Computed values

crystal; system; functional; remark; result
gallium zinc oxide (amorphous, 1 Ga per 2 Zn); O atom (bonded to 2 Ga and 1 Zn at 1.84 to 1.95 Å) (the lower in coupling of 2 such), pristine structure from quench run 4; r²SCAN with semicore states; "such values missed their lab check; a learned potential made the glass"; ¹⁷O quadrupolar coupling constant C_Q 3.84 MHz
amorphous In-Ga-Zn oxide (In:Ga:Zn = 3:2:1); "O atom (bonded to 1 In, 1 Ga and 2 Zn; 3.60 Å from the defect) at an O vacancy holding one H (charge +1; as H on metal; the missing O was bonded to 1 In, 2 Ga and 1 Zn; nearest metals Ga at 1.9 Å, In at 2.4 Å, Zn at 2.5 Å, Ga at 2.6 Å and Ga at 3.5 Å)"; LAK on r²SCAN geometries; "such values missed their lab check; a learned potential made the glass"; ¹⁷O quadrupolar coupling constant C_Q 1.85 MHz
amorphous In-Ga oxide (In:Ga = 3:1); "O atom (bonded to 2 In and 1 Ga; to 3 In and 1 Ga without the defect; 2.62 Å from the defect) at an O vacancy (charge 0; the missing O was bonded to 3 In and 1 Ga; nearest metals In at 1.5 Å, In at 2.4 Å, Ga at 2.5 Å, In at 2.6 Å and In at 2.8 Å)"; LAK on r²SCAN geometries; "such values missed their lab check; a learned potential made the glass; it may ionize in a larger cell; includes a lasting rearrangement of the glass; the sign means little, as η is near 1"; ¹⁷O quadrupolar coupling constant C_Q -2.96 MHz
gallium zinc oxide (amorphous, 1 Ga per 5 Zn); "O atom (bonded to 4 Zn; 2.45 Å from the defect) at interstitial H (charge -1; as a hydroxyl; nearest metals Zn at 2.3 Å, Zn at 2.3 Å, Ga at 2.4 Å, Zn at 2.4 Å and Zn at 2.6 Å)"; LAK on r²SCAN geometries; "such values missed their lab check; a learned potential made the glass; it may ionize in a larger cell; metals trap two of the electrons, and in HSE06 such forms are almost never as stable as charge +1"; ¹⁷O quadrupolar coupling constant C_Q -1.77 MHz
gallium zinc oxide (amorphous, 5 Ga per 1 Zn); "O atom (bonded to 3 Ga and 1 Zn; 2.39 Å from the defect) at an O vacancy (charge 0; the missing O was bonded to 3 Ga; nearest metals Ga at 1.5 Å, Ga at 1.6 Å, Ga at 2.8 Å, Ga at 3.1 Å and Ga at 3.7 Å)"; HSE06 on r²SCAN geometries; "such values missed their lab check; a learned potential made the glass"; ¹⁷O quadrupolar coupling constant C_Q 4.94 MHz
amorphous In-Ga-Zn oxide (In:Ga:Zn = 2:3:1); "O atom (of a hydroxyl; neighbours Zn at 1.97 Å (which has 4 O), In at 2.14 Å (5 O), In at 2.55 Å (6 O); H at 0.974 Å; 0.97 Å from the defect) at interstitial H (charge +1; as a hydroxyl; nearest metals Zn at 2.3 Å, Ga at 2.6 Å, In at 2.6 Å, In at 2.7 Å and Ga at 2.9 Å)"; LAK on r²SCAN geometries; "such values missed their lab check; a learned potential made the glass"; "¹⁷O quadrupolar coupling constant C_Q -4.66 MHz; quadrupole asymmetry parameter η 0.57"
indium zinc oxide (amorphous, 5 In per 1 Zn); "O atom (bonded to 3 In and 1 Zn; to 5 In without the defect; 2.31 Å from the defect) at an O vacancy (charge +2; the missing O was bonded to 3 In and 1 Zn; nearest metals Zn at 1.3 Å, In at 2.3 Å, In at 2.4 Å, In at 2.9 Å and Zn at 3.2 Å)"; r2SCAN meta-GGA; "such values missed their lab check; a learned potential made the glass; includes a lasting rearrangement of the glass"; "¹⁷O quadrupolar coupling constant C_Q 3.55 MHz; quadrupole asymmetry parameter η 0.40"
indium gallium oxide (amorphous, 1 In per 1 Ga); "O atom (bonded to 1 In and 2 Ga; 4.00 Å from the defect) at interstitial H (charge +1; as a hydroxyl; nearest metals Ga at 2.5 Å, In at 2.6 Å, Ga at 2.6 Å, Ga at 2.7 Å and In at 2.8 Å)"; HSE06 on r²SCAN geometries; "such values missed their lab check; a learned potential made the glass; includes a lasting rearrangement of the glass"; ¹⁷O quadrupolar coupling constant C_Q 5.61 MHz